crystal  space group  system  method  remark  result
hexagonal La2O3  P-3m1  Al on La's site next to N on O's site, in its lowest form at each charge  DD-r2SCAN  not checked against measurements  lowest principal value of the elastic dipole (positive if it expands the crystal) (charge -1, Fermi level at the valence band top) -7.4 eV; middle principal value of the elastic dipole (positive if it expands the crystal) (charge -1, Fermi level at the valence band top) -7.1 eV; highest principal value of the elastic dipole (positive if it expands the crystal) (charge -1, Fermi level at the valence band top) 1.4 eV
Janus monolayer of SnS-type SiGeS2 with the SiS half above and the GeS half below  -  PE phase, fixed FE cell  DFT-LDA  not checked against measurements; the gap closes away from the polar form, so it's sensitive to the k-mesh  energy relative to the polar form 507.06 meV per 4-atom cell
amorphous indium-gallium oxide (1:5 In:Ga)  -  O atom (bonded to 1 In and 2 Ga; 3.49 Å from the defect) at an O vacancy holding one H (charge -1; as H on metal; the missing O was bonded to 1 In and 2 Ga; nearest metals Ga at 1.6 Å, In at 1.7 Å, Ga at 2.2 Å, Ga at 3.3 Å and In at 3.4 Å)  HSE06 on r2SCAN geometries  such values missed their lab check; a learned potential made the glass; metals trap two of the electrons, and in HSE06 such forms are almost never as stable as charge +1; includes a lasting rearrangement of the glass  quadrupole coupling C_Q of ¹⁷O -5.19 MHz
gaseous Cr(C8H11)2 (C8H11 has SMILES CC1(C)C=C[CH-]C=C1)  -  from the P212121 structure with 4 formula units per primitive unit cell  rev-vdW-DF2  -  dipole moment 0.72 D; mean Cr-C bond length 2.161 Å
fluorinated wurtzite ZnO(10-10) slab, 11.9 F per nm²  -  C atom (in C5HF6O2; bonded to 3 F and C; one of 2 alike) of reacted hexafluoroacetylacetone (enol) (split into C5HF6O2 (on Zn) and H (on O)), at a coverage of 0.75/nm²  r2SCAN ΔSCF on r2SCAN+rVV10 geometries  its lab check passed, but had no case like this; the surface is metastable, as it has a lower form; other products may be lower  core-level C 1s binding energy (from the vacuum level of the adsorbate-free surface, calibrated to one measured line) 298.34 eV
single Sc impurity on a lattice site in the uppermost plane of the stepped (211) surface of Ir  -  -  RPBE on rescaled rev-vdW-DF2 geometries  the same calculation in rev-vdW-DF2 missed its lab check on pure metals; run without spin, though it may be magnetic  substitution energy (Sc taken from solid Sc, Ir returned to solid Ir) -2.90 eV; segregation energy (from the like site 4.6 Å deep, negative if this site is favored) -1.12 eV
Pt(111)/monoclinic HfO2(010)/Pt(111) stack  -  Pt atom (bonded to 1 F at 2.24 Å and 9 Pt at 2.65 to 3.02 Å; bonded to the added F; 0.3 Å into the electrode from the electrode's outer plane) at interstitial F (1.9 Å into the monoclinic HfO2(010) from the electrode's outer plane) in a stack  r²SCAN  one small model of the interface  Bader charge of Pt (ground state) 0.07 e
θ-Al2O3  C2/m  Mg on Al's site next to Mg on Al's site, charge +1, spin 3/2, on the Al site with 4 O at a mean 1.77 Å and the Al site with 6 O at a mean 1.93 Å, about C1 symmetry, nucleus: O with 1 Al at 1.88 Å and 2 Mg at 1.91 to 2.06 Å, with the most spin  HSE  -  principal ¹⁷O hyperfine value (smallest in size) 27.0 MHz; principal ¹⁷O hyperfine value (middle in size) 27.4 MHz; principal ¹⁷O hyperfine value (largest in size) -99.4 MHz; core-polarization part of the isotropic ¹⁷O hyperfine coupling 35.5 MHz